HfZrTaS6 in P312, neutral sulfur vacancy defect, 27-atom host supercell | r2SCAN+D3(BJ) | density of states within about 0.4 eV of the Fermi level 0.407 states/eV per atom
hexagonal Li3Sb in P63/mmc, neutral Li vacancy (11-fold site), under +2.4% of biaxial strain in the (0001) plane, 24-atom cell | PBEsol+D3(BJ) (remark: doubtful) | net spin moment of the cell 0.000 μB | largest spin moment on one atom 0.000 μB
SrPd5Bi2 in Immm, (001) surface, 11.5 Å film | mTASK | theoretical band gap 0.00 eV
MgCd2Se2Te in P3m1, (11-20) surface, 6.6 Å film | WC | electron affinity 3.72 eV
LaNiN in P42/mmc, oxygen incorporated on the nitrogen sublattice, 1-in-8 replacement | HSE06 | substitution energy -2.51 eV
In3GaNAs3 in P1, Pb substituting for Ga, 1 in 4 | r2SCAN-L | density of states within about 0.4 eV of the Fermi level 0.118 states/eV per atom
M'-gadolinium tantalate | HSE06 | largest spin moment on one atom 6.940 μB
rhodium diarsenide (RhAs2) in P21/c | PBEsol | shortest distance between two atoms 2.419 Å
La3NiSn in P63/mmc, (10-10) surface plane, 12.8-Å-thick slab | PBEsol | work function 3.09 eV
RbMn3Cr2S8 in C2/m | HSE06 (remark: doubtful: the run may have ended in a false, metastable or unconverged electronic or spin state) | theoretical band gap 0.00 eV
NaBa2O6I in Fm-3m, (110) surface, 8.8 Å film | PBEsol | ionization potential 5.69 eV
Cr2ZrS4, (001)-oriented film, roughly 11 angstroms thick, using the ordered phase's crystallographic axes | r²SCAN | work function 4.56 eV